Ir (Fm-3m), cleavage through a sheet of Ti on Ir sites in the (111) plane, 3.91 Ti per nm² or 1 per 4 primitive cells of the plane, neutral cell, cut between atomic planes 2.22 Å apart
functional: r2SCAN
rigid separation energy (at a rigid opening of 0.25 Å): 0.552 J/m²
rigid separation energy (at a rigid opening of 0.45 Å): 1.371 J/m²
rigid separation energy (at a rigid opening of 0.65 Å): 2.215 J/m²
rigid separation energy (at a rigid opening of 0.9 Å): 3.129 J/m²
rigid separation energy (at a rigid opening of 1.4 Å): 4.351 J/m²
rigid separation energy (at a rigid opening of 2.2 Å): 5.143 J/m²